Crystal, Symmetry, Method, Result
CsH3, Cmcm, DFT (r2SCAN), average Bader volume of Cs 42.0 Å^3; average Bader volume of H 13.0 Å^3
C6H6Cl2KNO3S, "P21/c, #14", r2SCAN+rVV10, average Bader volume of Cl 28.5 Å^3